PBEsol predicts that Pb₃HfNb₂O₉ (space group No. 65) (-2% biaxial strain in the (001) plane) has a largest Pb–ligand distance in the first coordination shell of 2.880 Å and a strain along the (001) plane normal of 1.301 %.

r2SCAN predicts that Pb₂Si (space group No. 44) (-1.5% uniaxial strain along [100]) has a largest Pb–ligand distance in the first coordination shell of 3.000 Å and an average strain perpendicular to the loading direction of 0.550 %.

PBE gives MgPbGe₂N₄ (space group No. 8) (at 10 GPa) a largest Pb–ligand distance in the first coordination shell of 2.362 Å and a volume strain εV of -9.018 %.

PBEsol gives strontium orthoplumbate (Sr₂PbO₄) (space group No. 55) (-0.75% uniaxial strain along [100]) a largest Pb–ligand distance in the first coordination shell of 2.294 Å and an average strain perpendicular to the loading direction of 0.234 %.